First-principles data

MnNa6Te4 in P6_3mc was studied in r²SCAN+rVV10, where its valence-band hole effective mass within the ab plane equals 3.1 m_e and its hole eff. mass (c direction) equals 0.89 m_e.
Within r²SCAN+rVV10, La6Ge3Se14 in P3 is found to have a valence-band hole effective mass within the ab plane of 2.7 m_e and a hole eff. mass (c direction) of 1.3 m_e.
Tb2NdRb3Se6 in C2/m was studied in r²SCAN+rVV10, where its effective mass of holes in the a direction equals 0.54 m_e, its hole eff. mass (b direction) equals 0.54 m_e and its effective hole mass along the ab-plane normal equals 3.3 m_e.
SrCdZnO3 in P21/m was studied in r²SCAN, where its hole effective mass at 2° from the normal to the bc plane equals 0.58 m_e, its mh at 2° to [001] equals 13 m_e and its hole eff. mass (b direction) equals 16 m_e.
Within r²SCAN, FeAsP in Pmn2_1 is found to have a hole eff. mass (b direction) of 1.7 m_e, a hole eff. mass (c direction) of 1.8 m_e and an effective mass of holes in the a direction of 2.6 m_e.
C7H14O6P2 in C2/c was studied in r²SCAN+rVV10, where its hole eff. mass (b direction) equals 27 m_e and its effective mass of holes in the a direction equals 31 m_e.
Within r²SCAN+rVV10, BeTlBr3 in C2/m is found to have a hole eff. mass (b direction) of 1.3 m_e, a hole effective mass at 20° from the normal to the bc plane of 2.2 m_e and a mh at 20° to [001] of 5.2 m_e.
Within r²SCAN, RbH2BrF8 in C2/m is found to have a hole eff. mass (b direction) of 3.1 m_e.
UPbCs2S4 in P2/m was studied in r²SCAN+rVV10, where its hole eff. mass (b direction) equals 0.88 m_e.
Within r²SCAN+rVV10, KAs4O6Br in P6/mmm is found to have a valence-band hole effective mass within the ab plane of 0.83 m_e and a hole eff. mass (c direction) of 3.6 m_e.
PaHg2AgBr6 in P-3m1 was studied in r²SCAN+rVV10, where its valence-band hole effective mass within the ab plane equals 1.5 m_e and its hole eff. mass (c direction) equals 1.9 m_e.
SnK4Se4 in Pnma was studied in r²SCAN+rVV10, where its effective mass of holes in the a direction equals 1.8 m_e, its hole eff. mass (b direction) equals 4.8 m_e and its hole eff. mass (c direction) equals 5.9 m_e.
Sc2Te3O9 in P6_3/m was studied in r²SCAN, where its valence-band hole effective mass within the ab plane equals 6.4 m_e and its hole eff. mass (c direction) equals 20 m_e.
Within r²SCAN+rVV10, MnN4H8Cl2 in C2/m is found to have a hole effective mass at 2° from the c* axis of 19 m_e and a hole eff. mass (b direction) of 23 m_e.
Within r²SCAN+rVV10, BN in P6_3/mmc is found to have a valence-band hole effective mass within the ab plane of 0.74 m_e and a hole eff. mass (c direction) of 1.5 m_e.
GaSr3Na3P4 in P6_3mc was studied in r²SCAN+rVV10, where its valence-band hole effective mass within the ab plane equals 1.4 m_e and its hole eff. mass (c direction) equals 0.34 m_e.